Computed values

- Zr4HF3 (space group I-42m): PBEsol (remark: doubtful: the cell and its end members may not have kept one structure) energy of mixing from ZrH and ZrF in the P42/mmc structure -78.06 meV/atom